[BEEF-vdW] tetragonal W2MoSi in #131 (remark: doubtful: it includes the strain energy of another functional's geometry): energy of formation = -0.1 eV per atom
[LDA] tetragonal PtPd3Mn4 in #139, -3.6% uniaxial strain along [100]: density of states within about 0.4 eV of the Fermi level = 0.584 states/eV per atom, largest spin moment on one atom = 3.576 μB
[BLYP] rhombohedral Cs3InCl6 in #148: mean electron mass = 0.76 electron masses
[PET-OMat-S (machine-learned potential)] hexagonal Hf2SiO in #194, +1% biaxial strain in the (0001) plane: volume = 15 Å³ per atom
[WC] orthorhombic BaZnO2 in #63, -1.5% biaxial strain in the (001) plane, other dimensions held: calculated band gap = 2.5 eV
[HSE06] BaCaAlAu2 in I-4m2: calculated band gap = 0.0 eV
[PET-MAD-S 1.6 (machine-learned potential)] cubic MgZn3S4 in #215, -4.5% biaxial strain in the (001) plane: energy relative to the unstrained cell = 21.91 meV/atom, mean in-plane stress, positive in tension = -4.080 GPa
[B3LYP+SOC] BeGaAlSe4 in I-4, -1.6% biaxial strain in the (001) plane (remark: without LO-TO splitting): top optical phonon = 461 cm⁻¹
[PBEsol] monoclinic BaSrSnTe3 in #12: transverse speed of sound in a polycrystal = 1.859 km/s, elastic Debye temperature = 185.6 K
[optB88-vdW] monoclinic Mg4TaNbN6 in #5: energy of formation = -1.3 eV per atom
[PBEsol] tetragonal ZrPbO4 in #119: static permittivity = 15
[PBEsol] tetragonal CuAu2AsSe4 in #121 (remark: without LO-TO splitting): top optical phonon = 205 cm⁻¹
[PBEsol] tetragonal Hf2MoCu in #123: elastic constant C13 = 104.4 GPa, elastic constant C33 = 197.7 GPa, elastic constant C44 = 61.13 GPa, Drude plasma energy (mean over directions) = 5.078 eV, Drude plasma energy (in the basal plane) = 5.158 eV, Drude plasma energy (along c) = 4.913 eV
[PBEsol+DMFT] cubic TiAuIn in #216: largest lasting moment of a d shell in the paramagnet = 0.056 μB, largest instantaneous moment of a d shell = 1.662 μB
[HSE06] cubic CoMg in #221 (remark: doubtful; without LO-TO splitting): top optical phonon = 243 cm⁻¹
[PET-OMAD-S (machine-learned potential)] cubic AuMgBi in #216, at 3 GPa (remark: without LO-TO splitting): top optical phonon = 191 cm⁻¹
[SevenNet-l3i5 (machine-learned potential)] tetragonal CaZnN in #131: elastic constant C44 = 31.49 GPa, Poisson's ratio (Hill average) = 0.295, longitudinal speed of sound in a polycrystal = 5.567 km/s, transverse speed of sound in a polycrystal = 3.004 km/s, elastic Debye temperature = 393.6 K
[rSCAN] rhombohedral Zr3C in #167: density of states within about 0.2 eV of the Fermi level = 0.828 states/eV per atom
[MACE-MPA-0 (machine-learned potential)] orthorhombic Hf6NbCr2In3 in #65: shear modulus (Hill average) = 45.30 GPa, Young's modulus (Hill average) = 120.2 GPa, highest zone-centre vibration of the computed cell = 193.8 cm⁻¹, energy of mixing from Hf2CrIn and Hf2NbIn in the P4/mmm structure = 31.11 meV/atom, Poisson's ratio (Hill average) = 0.327, longitudinal speed of sound in a polycrystal = 3.954 km/s
[PET-OMAD-S (machine-learned potential)] Ta3VPt4 in I4/mmm: shear modulus (Hill average) = 139.2 GPa, Young's modulus (Hill average) = 355.2 GPa, highest zone-centre vibration of the computed cell = 239.5 cm⁻¹, energy of mixing from VPt and TaPt in the P4/mmm structure = 5.875 meV/atom, Poisson's ratio (Hill average) = 0.276, longitudinal speed of sound in a polycrystal = 4.915 km/s
[HSE06] triclinic HfZr3Sb2 in #1: volume = 22 Å³ per atom
[LAK] hexagonal MgYAl in #194: density of states within about 0.2 eV of the Fermi level = 0.612 states/eV per atom
[PET-OMAD-S (machine-learned potential)] tetragonal SrAgSCl in #129: volume = 22 Å³ per atom
[HSE06] rhombohedral LuNiF6 in #148: net moment = 0.1 μB per atom